First-principles data

With LAK on r2SCAN geometries, we obtain for an In atom (bonded to 5 O; 2.99 Å from the defect) at an O vacancy (charge +2; the missing O was bonded to 1 In, 1 Ga and 2 Zn; nearest metals Zn at 1.9 Å, Ga at 2.1 Å, Zn at 2.5 Å, In at 3.0 Å and Ga at 3.1 Å) in amorphous-phase InGaZnO4 (remark: such values missed their lab check, which had only other elements; a learned potential made the glass) a nuclear quadrupole interaction constant C_Q(¹¹⁵In) of -144 MHz.